Calculated properties

Task: estimate the r2SCAN result for a Zn atom (bonded to 4 O; to 5 O without the defect; 2.53 Å from the defect) at an O vacancy holding one H (charge +1; as H on metal; the missing O was bonded to 1 In, 1 Ga and 1 Zn; nearest metals Ga at 2.0 Å, In at 2.3 Å, Zn at 2.5 Å, Ga at 2.8 Å and Ga at 3.2 Å) in am-InGaZnO4 (remark: such values missed their lab check; a learned potential made the glass).
Answer: ⁶⁷Zn C_Q 46.0 MHz and asymmetry ηQ of the quadrupole coupling tensor 0.16